First-principles data

[PET-OMat-S (machine-learned potential)] ordered Al0.25Ga0.75N in Pm-3m: AlN–GaN mixing energy (Fm-3m endmembers as reference) = 27.77 meV per atom
[CHGNet 0.3.0+D3(BJ) (machine-learned potential)] ordered Al0.5Ga0.5N in P4/mmm: AlN–GaN mixing energy (Fm-3m endmembers as reference) = 30.95 meV per atom